DFT results

tetragonal CeCoGe3 (space group I4mm), +1% uniaxial strain along [100] | r²SCAN (remark: doubtful) | density of states within about 0.2 eV of the Fermi level 0.975 states/eV per atom
Li2HgBr4 (space group P-42m) | PBEsol+U+D3(BJ)-ATM (remark: without LO-TO splitting) | top optical phonon 367 cm-1
rhombohedral Ta2PtCu3 (space group R-3m) | GGA-PBEsol | density of states within about 0.2 eV of the Fermi level 1.097 states/eV per atom
NiAu3In8 (space group Pm-3m) | OFR2 | calculated band gap 0.00 eV
RbCs2As (space group Fm-3m) | AM05 (remark: doubtful: the gap is so narrow that the bands may be inverted) | mean electron mass 0.14 m_e
Rb4SSe (space group P4/mmm), -0.5% biaxial strain in the (001) plane | GGA-PBEsol | static permittivity 6.2
monoclinic CaCdZnO3 (space group P2_1/m) | DFT-LDA (remark: doubtful) | hole mass (harmonic mean over directions) 0.889 m_e
rhombohedral MgCdO2 (space group R-3m) | r²SCAN | lattice constant a 3.140 Å | lattice constant c 15.75 Å | density 6.248 g/cm³ | mean distance to the nearest neighbour 2.192 Å | shortest distance from Cd to another atom 2.344 Å
tetragonal RbVSe2 (space group I-4m2) | GGA-PBEsol | volume 27.4 Å³/atom
tetragonal Zn2YSnN (space group P4/mmm), on the lattice of Mg2YSnN | HSE | density of states within about 0.2 eV of the Fermi level 0.105 states/eV per atom
cubic LiHfRhPb (space group F-43m) | r²SCAN | energy of formation -0.55 eV/atom
ZnTiO3 (space group R3c), on the lattice of ZnSnO3 | r²SCAN | mean distance to the nearest neighbour 1.914 Å | mean distance from the Ti site to its 6 nearest neighbours 2.055 Å